SevenNet-l3i5 (machine-learned potential) run on Cs2PbSnI4Br2 [No. 47] (remark: doubtful: the cell and its end members may not have kept one structure) finished: enthalpy of mixing ΔH_mix from the P4/mmm end members Cs2PbSnBr6 and Cs2PbSnI6 = 14.39 meV atom⁻¹
revPBE+D3(BJ) run on Cs2PbSnI5Br [No. 47] (remark: doubtful: the cell and its end members may not have kept one structure) finished: enthalpy of mixing ΔH_mix from the P4/mmm end members Cs2PbSnBr6 and Cs2PbSnI6 = 14.86 meV atom⁻¹